Computed values

1. Sr<sub>2</sub>Ag (Pnnm), at 1 GPa: OFR2 atomic volume 40.1 Å³/atom
2. TiTaMo<sub>2</sub>O<sub>6</sub> (R3), on the lattice of TiVMo2O6: r2SCAN (remark: without LO-TO splitting) highest optical phonon frequency at Γ 618 cm⁻¹